[hybrid DFT (HSE06)] Mg2Pb5S5Se2 [Cm], P substituting for S (site 5 of 5), 1 in 15 (remark: doubtful: it includes the strain energy of another functional's geometry): substitution energy = 2.30 eV
[MVS] CdZn2S2Se [R3m, no. 160], (11-20) slab, 5.9 Å film: computed band gap = 3.17 eV
[HSE12s] TiCu2Al [Fm-3m, no. 225], niobium at the titanium position, 1 in 8: density of states within about 0.4 eV of the Fermi level = 0.354 states/eV per atom
[DFT-LDA] CaCu11Si [P-1, no. 2], neutral copper vacancy (next to 10 Cu), 26-atom cell, from the pure elements (remark: doubtful: it includes the strain energy of another functional's geometry): defect formation energy = 1.77 eV
[PET-OMAD-S (machine-learned potential)] Bi4S3Se3 [Pmc21], (110) surface, 7.8 Å film: surface energy = 0.40 J/m²
[N12] ZrPtSi [P-62m, no. 189], (10-10) slab, 3.8 Å film (remark: doubtful: it includes the strain energy of another functional's geometry): surface energy = 2.41 J/m²
[hybrid DFT (HSE06)] ZnAs2 [P43212, no. 96], (001) slab, 9.7 Å film: mean distance to the nearest neighbour = 2.419 Å, distance between the film's outermost nuclei = 7.960 Å, shortest distance between two atoms = 2.399 Å
[hybrid DFT (HSE06)] antarcticite (CaH12O6Cl2), neutral oxygen vacancy (4-fold site), 42-atom cell, from the pure elements (remark: doubtful: it includes the strain energy of another functional's geometry): defect formation energy = 3.47 eV